DFT results

| formula | symmetry | functional | remark | energy of mixing from MgCdSi2P4 and MgCdSi2Sb4 in the I-4 structure [meV/atom] |
|---|---|---|---|---|
| ordered Mg0.5Cd0.5SiSb1.5P0.5 | P1 | HSE | doubtful: it includes the strain energy of another functional's geometry | 24.19 |